Calculated properties

r2SCAN-D4//ωB97X-D3(BJ) predicts that the gas-phase dissociation InMe2(NH2) → InMe2 + NH2 (remark: not checked against measurements) has a bond strength (BDE, 0 K) of 3.04 eV.

PBEsol (partly with r2SCAN force constants) + T-matrix and Boltzmann transport gives La_{Ga} in monoclinic Ga₂O₃ (octahedral Ga site, neutral, averaged over directions) (remark: the same calculation in r2SCAN missed its lab check) a concentration of defects at which the phonon thermal conductivity at 300 K falls by 10% of 1.7e+19 cm⁻³ and a concentration of defects at which the phonon thermal conductivity at 300 K falls by 50% of 2.8e+20 cm⁻³.

PBEsol on rescaled r2SCAN geometries predicts that a free-standing 1 nm diameter [100] nanowire of CuAl2 in I4/mcm (33 atoms per repeat, as Al22Cu11) (remark: this method missed its lab check on elements' work functions; partly reconstructed from the ideal cut) has a WF of 4.46 eV.

transition-state theory on rev-vdW-DF2//r2SCAN+rVV10 predicts that the reaction O-H* + MoCl5 → O-MoCl4* + HCl at a full inhibitor layer of trimethoxy(propyl)silane (bound by Si(nPr)(OMe)3 + H* → SiC5H13O2* + CH4O; 2.8 per nm²) on amorphous SiO₂ surface bearing 4.1 OH groups per nm² (1.45 nm² cell, gas at 10 Pa) (remark: not checked against measurements; a higher saddle may lie on the way; one patch of a glass that a learned potential made; the slab has a lower form; with estimated vibrations) has a common logarithm of the forward reaction rate coefficient (per second, from the adsorbed state) at 400 °C of -11.0.

LAK on r2SCAN geometries gives an O atom (neighbours Zn at 1.96 Å (which has 3 O), Zn at 2.07 Å (5 O), In at 2.11 Å (5 O), Zn at 2.16 Å (5 O), In at 2.63 Å (6 O); 2.66 Å from the defect) at interstitial H (charge -1; as H on metal; nearest metals Zn at 1.7 Å, Zn at 1.7 Å, Zn at 2.7 Å, In at 2.9 Å and Zn at 3.0 Å) in amorphous In-Ga-Zn oxide (In:Ga:Zn = 1:1:2) (remark: such values missed their lab check; a learned potential made the glass; usually not the lowest form at this charge) a ¹⁷O quadrupole coupling C_Q (eQV_zz/h) of -1.09 MHz and an asymmetry ηQ of the quadrupole coupling tensor of 0.50.

r2SCAN+rVV10 predicts that the band of the antisymmetric deformation of CH3 bonded to Al (4 modes per cell) at the reacting site after the step Si-H* + AlMe3 → Si-AlMe2* + CH4 on 2×1-reconstructed (100) face of silicon with one hydrogen atom chemisorbed on every dimer atom (1.2 nm² cell) (remark: the product may have lower forms) has an intensity-weighted mean harmonic frequency of 1426 cm-1 and a harmonic wavenumber after deuteration (H → D) of 1031 cm-1.

HSE06 (relaxed in HSE06) predicts that oxygen vacancy in low-density amorphous InGaZnO₄ (5.24 g/cm³) (168-atom sample no. 2) (remark: a learned potential made the glass; not checked against measurements) has a minimax barrier for long-range diffusion starting at the lowest-energy site, charge state +2 of 1.56 eV.

r2SCAN+rVV10 predicts that one zinc atom on an unsupported 1T-phase HfS₂ monolayer with one sulfur vacancy on the upper side (where it lands from below) has a Bader partial charge of zinc of 0.04 e, a Hirshfeld magnetic moment of Zn of 0.00 μ_B, a total spin magnetic moment of 0 μ_B and a distance of closest approach between Zn and S atoms of 3.56 angstrom.

r2SCAN+rVV10 gives the reaction Si-N + HF → Si-F + H-N of one molecule with one Si-N bond in silicon-rich hydrogenated amorphous silicon nitride (SiN:H) with 13% H (modelled as Si52N56H16) (at one 1.75 Å bond picked for a low transition state, with the attacked Si bonded to 3 N and 1 Si, and the leaving N to 3 Si at angles of 113° and 116° to the bond) (remark: not checked against measurements; the glass is a bond-switching model) an E(pre-reaction complex) − E(empty glass) − E(free molecule) of -0.80 eV.

harmonic transition-state theory on RPBE//rev-vdW-DF2 predicts that the reaction CH2NH2* → CHNH2* + H* on Ru(0001) has a log10(k1/s⁻¹), forward step, T = 200 °C of 10.3, a log10(k1/s⁻¹), forward step, T = 300 °C of 10.8, a log10(k1/s⁻¹), forward step, T = 400 °C of 11.1 and a common logarithm of the rate constant of the back reaction in s⁻¹ per site, at 300 °C and unit coverages of 8.2.

DD-r2SCAN + one-dimensional multiphonon theory with HSE06 coupling gives Bᵢ in m-HfO₂ (net spin 1 μB at charge +2 and 0 μB at charge +1, in a metastable form at charge +1) (remark: one charge is never the lowest (negative U); other routes probably dominate; near or past the s-wave limit, so it only shows fast capture; such values missed their lab check badly, and real capture can be far faster) a direct nonradiative multiphonon electron capture cross section at T = 300 K, initial charge state +2 of 1.3e-15 cm².

HSE06 on r2SCAN geometries gives an In atom (bonded to 5 O; 2.78 Å from the defect) at interstitial H (charge -1; as a hydroxyl; nearest metals Zn at 2.6 Å, In at 2.7 Å, In at 2.8 Å, In at 3.0 Å and Ga at 3.2 Å) in amorphous indium gallium zinc oxide with an atomic ratio of In:Ga:Zn = 2:2:1 (remark: such values missed their lab check, which had only other elements; a learned potential made the glass; metals trap two of the electrons, and in HSE06 such forms are almost never as stable as charge +1; includes a lasting rearrangement of the glass) a C_Q(¹¹⁵In) of 167 MHz.

LAK ΔSCF on r2SCAN geometries predicts that an O atom (bonded to 3 Al at 1.76 to 1.84 Å; 5.3 Å into the amorphous Al2O3 from the electrode's outer plane) in a stack of W(110)–amorphous Al₂O₃–W(110) junction with O added at an areal density of 6.2 nm⁻² (remark: atoms' shifts narrowly missed their lab check; one small model of the interface; the stack has a lower, rebuilt form; the shift's zero is unsure by a few tenths of an eV) has an O 1s core-level shift with respect to the mean binding energy in a-Al₂O₃ 3–5.5 Å from the metal of 0.31 eV.

r2SCAN + a Boltzmann size-effect model predicts that L12 NbZn3 in Pm-3m ((110) top surface, current along [001], single crystal with fully diffuse surfaces) (remark: not checked against measurements; its bulk resistivity comes from a calculation that missed its lab check) has an electrical resistivity at T = 295 K for a square cross-section interconnect line with 5 nm width of 45.2 μΩ·cm, an electrical resistivity at T = 295 K for a square cross-section interconnect line with 10 nm width of 28.3 μΩ·cm and an electrical resistivity at T = 295 K for a square cross-section interconnect line with 20 nm width of 19.7 μΩ·cm.

ωB97M-V//PBE0-D3(BJ) gives gaseous Ag(NEt2) a spin multiplicity of the lowest-energy spin state of 1.

transition-state theory on HSE06-D3(BJ)//r2SCAN+rVV10 gives the reaction [C6H6N]* + Mo(CO)6 → [C6H6N]Mo(CO)5* + CO at a full inhibitor layer of aniline (bound by aniline + OH* → C6H6N* + H2O; 4.5 per nm²), less one molecule per cell, on amorphous Al₂O₃ surface bearing 7.2 OH groups per nm² (1.11 nm² cell, gas at 10 Pa) (remark: not checked against measurements; one patch of a glass that a learned potential made; the slab has a lower form; with estimated vibrations) a log10 of net reaction events per site per second at 150 °C, disregarding competing reactions of -16.4, a log10 of net reaction events per site per second at 250 °C, disregarding competing reactions of -13.4 and a log10 of net reaction events per site per second at 350 °C, disregarding competing reactions of -11.2.

r²SCAN gives Hg on Zr's site in monoclinic ZrO2 in P21/c (net spin 0 μB at charge 0 and 1 μB at charge -1, in a metastable form at charge -1) (remark: one charge is never the lowest (negative U)) a mass-weighted structural difference ΔQ = (Σ mi ΔR_i²)^½ between charge states 0 and -1 of 8.16 amu^½ Å and a maximum displacement of any atom between the q = 0 and q = -1 geometries of 1.64 angstrom.

optB88-vdW//r2SCAN+rVV10 gives the reaction MoO2Cl2 → MoOCl2* + O* at a full inhibitor layer of butylamine (bound by BuNH2 → C4H10N* + ½ H2; 5.9 per nm²), less one molecule per cell, on Mo (110), bare (1.54 nm² cell) (remark: not checked against measurements; other bonds change too) a reaction energy from the separated reactants to the adsorbed products of -3.90 eV.

r2SCAN+rVV10 predicts that a fully strained (unrelaxed in-plane) epitaxial Au layer on Rh(100) has an ε = (a∥ − a0)/a0, with a0 from the film's own fcc (100) of -7.6 %.

GGA-PBEsol gives Sbᵢ in aluminum nitride AlN (in the lowest form on its migration path) (remark: depends on the cell's size; a rival form or path lies close; not checked against measurements) a V_rel (q = -1, EF = VBM) of 28.4 Å3 and a ΔV_rel (q = -1, EF = EC) of 21.8 Å3.

HSE06 on r2SCAN geometries gives a Zn atom (neighbours O at 1.93, 2.04 and 2.08 Å; H at 1.82 Å; nearest metal Zn at 2.84 Å; 1.69 Å from the defect) at an O vacancy holding one H (charge 0; as H on metal; the missing O was bonded to 1 In, 1 Ga and 2 Zn; nearest metals Zn at 1.7 Å, Zn at 1.9 Å, Ga at 2.2 Å, In at 2.3 Å and Zn at 2.8 Å) in amorphous indium gallium zinc oxide with an atomic ratio of In:Ga:Zn = 1:3:6 (remark: not checked against measurements; a learned potential made the glass; it may ionize in a larger cell; the isotropic part lacks core polarization; this form is never the stable one in HSE06) an isotropic ⁶⁷Zn hyperfine coupling constant of 158 MHz, a zinc-67 principal hyperfine parameter A of smallest magnitude of 150 MHz, a ⁶⁷Zn hyperfine coupling Ayy (intermediate-magnitude principal value) of 154 MHz and a ⁶⁷Zn hyperfine principal value (largest in magnitude) of 170 MHz.

r²SCAN predicts that a Zn atom (neighbours O at 1.90, 1.91 and 1.93 Å; nearest metal Zn at 3.09 Å; 2.34 Å from the defect) at an O vacancy (charge +2; the missing O was bonded to 4 Zn; nearest metals Zn at 1.9 Å, Zn at 2.3 Å, Zn at 2.3 Å, Zn at 2.6 Å and Zn at 3.1 Å) in a-In-Zn-O (cation ratio In:Zn = 1:5) (remark: not checked against measurements; a learned potential made the glass; without the cell's charged background, about 0.2 eV higher per unit of positive charge; with the core hole its sign may differ) has an initial-state contribution to the Zn 1s binding energy shift from the average over Zn atoms in the defect-free film of 0.72 eV and an initial-state Zn 1s core-level binding energy shift relative to the same atom in the defect-free structure of 0.94 eV.

HSE predicts that V_O near the orthorhombic Hf₀.₅Zr₀.₅O₂(100)/amorphous SiO₂ interface (1.8 Å into the orthorhombic Hf0.5Zr0.5O2 from interface 1, total charge 0, reaction: the O vacancy + H2 → 2 H on its cations) (remark: one path at one site in one model; an end point may not be fully relaxed; the path dips below its end; not checked against measurements) has a ΔE = E_final − E_initial of -1.10 eV.

r2SCAN+rVV10 predicts that wurtzite-type Al₀.₇₅Sc₀.₂₅N containing 8.33 at.% substitutional phosphorus on an anion basis (stress-free, one quasi-random Al36Sc12P4N44 cell) has a mean net Bader charge of Al of 2.48 e, a mean net Bader charge of Sc of 1.88 e, a mean net Bader charge of N of -2.35 e and a mean net Bader charge of P of -2.14 e.

DLPNO-CCSD(T)/CBS//B3LYP-D4 plus ωB97M-V/SMD solvation gives the aqueous reaction H2O2 + H8OSi4 (SMILES O[SiH]1[SiH2][SiH2][SiH2]1) → H2O + H8O2Si4 (SMILES O[SiH]1O[SiH2][SiH2][SiH2]1) (undissociated molecules at 1 mol/L in pure water, no explicit solvent) (remark: checked against only a few measurements) a ΔrG(25 °C) of -558.1 kJ mol⁻¹.

RPBE//rev-vdW-DF2 gives the elementary step Ti(NH₂)F* → TiF* + NH₂* on TiN(100) with mixed N/Ti termination (remark: the saddle is mainly another motion than the bond's breaking) a forward activation barrier from the adsorbed reactant of 1.64 eV.

rev-vdW-DF2 with HSE06 band edges predicts that Y_{B} in Al₇BN₈ in Cm, monoclinic (an ordered alloy, with the pure elements as reservoirs) (remark: not converged with the cell's size; not checked against measurements) has an E_form (EF at midgap) of -1.76 eV and a favoured charge state with the Fermi energy at the middle of the band gap of 0.00 e.

RPA on r2SCAN's orbitals gives an excess Cu atom in non-crystalline MgSiO₃ (charge +1, mean over cells) (remark: not checked against measurements; a learned potential made the glass; from 1 of 2 cells) a ΔEm relative to r2SCAN for migration 10 Å from the lowest site of 0.07 eV.

ωB97X-D3(BJ) gives gaseous AlHMe⁺ (singlet, cation of: hydrido(methyl)aluminium) a distance from the aluminum centre to a ligand hydrogen atom of 1.551 angstrom, a r(Al-C) of 1.898 angstrom and a ∠C–Al–H of 180 degrees.

ωB97M-V//r2SCAN+rVV10 gives the reaction GeH4(g) + H* → GeH3* + H2(g) (exchange with a surface group; the molecule's Ge atom gives one of its own H atoms to the leaving group, and takes the surface's) at a surface Ge atom next to Ge on H/Si(001)-(2×1) (2.36 nm² cell) (remark: not checked against measurements; a lower path may exist) an activation barrier relative to the adsorbed state of 2.26 eV, a relative energy of the transition state (zero = separated reactants) of 2.00 eV, a barrier for the back reaction of the adsorbed products of 2.43 eV and a max(Ej − Ei) over all states i and later states j of the reaction path, including the desorbed state of 2.26 eV.

r2SCAN ΔSCF on r2SCAN+rVV10 geometries predicts that a surface Cu atom (bonded to 9 Cu, and to Ta of the adsorbate; level with the adsorbate-free surface's top heavy atom) beside intact adsorbed TaF5 on bare (111)-oriented copper surface (coverage 1.14 per nm²) (remark: its lab check passed, but had no case like this) has a Cu 2p3/2 core-electron binding energy (CEBE) from EF on a scale anchored to one measured line of 932.79 eV, a Cu 2p3/2 relative binding energy (substrate line set to zero) of -0.02 eV, a Cu 2p3/2 core-level shift excluding final-state screening, relative to the same line of the substrate of -0.01 eV and a Cu 2p3/2 core-level shift from the substrate line (final-state part only) of -0.01 eV.

r²SCAN gives a Zn atom (bonded to 5 O; 3.10 Å from the defect) at interstitial H (charge -1; as H on metal; nearest metals Zn at 1.7 Å, In at 1.9 Å, In at 2.6 Å, Zn at 2.7 Å and In at 3.0 Å) in amorphous In-Ga-Zn oxide (In:Ga:Zn = 2:1:1) (remark: not checked against measurements; a learned potential made the glass; usually not the lowest form at this charge; without the cell's charged background, about 0.2 eV higher per unit of positive charge; with the core hole its sign may differ) an initial-state contribution to the Zn 1s binding energy shift from the average over Zn atoms in the defect-free film of -0.28 eV and an initial-state Zn 1s core-level binding energy shift relative to the same atom in the defect-free structure of 0.02 eV.